compound  symmetry  case  theory  remark  result
ruthenium aluminide (RuAl)  P4/mmm  -  r2SCAN meta-GGA  -  reflectance at 589 nm 39.06 %; imaginary part of the refractive index at 589 nm 1.590; imaginary part of the refractive index at 193 nm 0.821
Ag4 In1  I4/m  -  DFT-LDA  -  average DOS within approximately ±0.4 eV of the Fermi level 0.284 states/eV per atom
HfNi  Cmcm  on the lattice of HfPd  DFT (PBEsol)  -  average DOS within approximately ±0.2 eV of the Fermi level 0.700 states/eV per atom; average electron speed at the Fermi level 2.958 10⁵ m/s; direction-averaged Drude plasma frequency 3.283 eV; ⟨ρλ⟩ (orientational average) 15.80 10⁻¹⁶ Ω m²
InGaSe2I2  Cm  +0.75% biaxial strain in the (010) plane  HSE06+D3(BJ)  -  computed Eg^dir 2.016 eV; E(ε) − E(0) 0.429 meV atom⁻¹; average in-plane stress (σxx + σyy)/2 (tensile > 0) 0.280 GPa
CrB-type vanadium monoboride  -  -1.2% (100) biaxial strain  r2SCAN meta-GGA  -  lowest Γ-point phonon frequency excluding acoustic modes (imaginary reported as negative) 292.1 1/cm
Cr1 H6 Na3  R-3  -  PBEsol+SOC  -  computed energy band gap 1.95 eV
C1 N2 Ta2 Ti1  P3m1  -  PET-OMat-S (machine-learned potential)  -  atomic volume 10.8 Å^3/atom
Ag3 Al2 La1  Cmmm  -  r2SCAN meta-GGA  doubtful: the k-mesh, or the interpolation on it, may be too coarse  unit-cell parameter a 5.500 Å; cell length b 9.775 Å